Within r2SCAN+rVV10, a neutral missing Te atom (site 7 of 7) in monoclinic Mo₃TiSTe₇ (space group #6) (periodic cell with 24 atoms) is found to have an average outward displacement of the defect's nearest neighbors of -0.077 Å and a maximum host-atom displacement of 0.152 Å. A neutral missing Pt atom in tetragonal Al₂ZnPtCa (space group #107) (periodic cell with 25 atoms) was studied in r2SCAN, where its average outward displacement of the defect's nearest neighbors equals -0.024 Å and its maximum host-atom displacement equals 0.165 Å. Within r2SCAN, a neutral missing N atom (next to 1 Ga and 3 In) in trigonal AlGaIn₄N₆ (space group #143) (periodic cell with 36 atoms) is found to have an average outward displacement of the defect's nearest neighbors of -0.055 Å and a maximum host-atom displacement of 0.203 Å. Within r2SCAN, a neutral O vacancy in SrW4O12 (space group Im-3m) (34-atom cell) is found to have an average outward displacement of the defect's nearest neighbors of 0.077 Å and a maximum host-atom displacement of 0.174 Å.